Formula, Symmetry, Method, Result
PtIn4, I4/mmm, r2SCAN, nearest neighbours (Pt–In) 2.76 Å
K3Bi2PuSe6, C2/m, r²SCAN+rVV10, nearest neighbours (Pu–Se) 2.94 Å; nearest neighbours (Bi–Se) 2.96 Å; nearest neighbours (K–Se) 3.28 Å